DFT results

1. isolated W adatom on Ta(110) whose top layer contains Al at a fraction of 1/4: r²SCAN+rVV10 (remark: the added element's arrangement is assumed) distance to the nearest Ta atom (at the easiest hop's saddle) 2.41 Å, height above the clean surface's outermost atom (at the easiest hop's saddle) 1.70 Å, Bader charge (at the easiest hop's saddle) -1.08 e, magnitude of its Hirshfeld spin moment (at the easiest hop's saddle) 1.04 μB
2. a single Ru adatom on Cu(100) with Ta in a quarter of its top layer: r²SCAN+rVV10 (remark: the added element's arrangement is assumed) distance to the nearest Ta atom (at the easiest hop's saddle) 2.20 Å, height above the clean surface's outermost atom (at the easiest hop's saddle) 1.66 Å, Bader charge (at the easiest hop's saddle) -0.32 e, magnitude of its Hirshfeld spin moment (at the easiest hop's saddle) 0.92 μB
3. isolated Ru adatom on a pseudomorphic Ta monolayer on Mo(110): r²SCAN+rVV10 (remark: the added element's arrangement is assumed) distance to the nearest Ta atom (at its lowest site) 2.42 Å, height above the clean surface's outermost atom (at its lowest site) 1.81 Å, Bader charge (at its lowest site) -0.94 e, magnitude of its Hirshfeld spin moment (at its lowest site) 0.00 μB
4. isolated Au_ad on θ-TaN(0001) (clean, Ta termination): rev-vdW-DF2 distance to the nearest Ta atom (at the easiest hop's saddle) 2.65 Å, height above the clean surface's outermost atom (at the easiest hop's saddle) 2.17 Å, Bader charge (at the easiest hop's saddle) -0.64 e, magnitude of its Hirshfeld spin moment (at the easiest hop's saddle) 0.00 μB
5. single W adatom on 2 ML pseudomorphic Ta/W(110): r²SCAN+rVV10 (remark: the added element's arrangement is assumed) distance to the nearest Ta atom (at its lowest site) 2.50 Å, height above the clean surface's outermost atom (at its lowest site) 1.76 Å, Bader charge (at its lowest site) -0.59 e, magnitude of its Hirshfeld spin moment (at its lowest site) 0.00 μB